{"formula": "Al2ZnBaSi", "sg": "I4mm", "xc": "r²SCAN", "density ρ [g/cm3]": 4.39, "cohesive energy E_c [eV atom⁻¹]": 3.40, "density of states at the Fermi level [per eV per atom]": 0.272}
{"formula": "ScHf2ZrN4", "sg": "P4/mmm", "xc": "r²SCAN", "density ρ [g/cm3]": 9.81, "energy relative to the most stable decomposition products [meV atom⁻¹]": 29, "cohesive energy E_c [eV atom⁻¹]": 7.21, "density of states at the Fermi level [per eV per atom]": 0.26}